DFT results

| Formula | Case | Method | Remark | Hf 4f7/2 core-level binding energy (CLBE, from the surface's pre-adsorption vacuum level, aligned to one measured peak) [eV] |
|---|---|---|---|---|
| chlorinated (-111) surface of monoclinic HfO2 carrying 2.3 terminal (singly bonded) and 6.9 bridging Cl per nm² | surface Hf atom (bonded to 4 O and 3 Cl, and to O of the adsorbate; 1.9 Å below the adsorbate-free surface's top heavy atom) beside intact adsorbed HCOOH, coverage 0.76 per nm² | PBEsol ΔSCF on r2SCAN+rVV10 geometries | its lab check passed, but had no case like this; its calibration, in a metal, may not carry over; less sure for a transition metal in a compound | 23.01 |